Simulation summary

Task: estimate the r2SCAN+rVV10 result for anatase-type ZrO2 [I41/amd] (remark: doubtful: it includes the strain energy of another functional's geometry).
Answer: energy difference ΔE with respect to the fluorite structure 30.74 meV atom⁻¹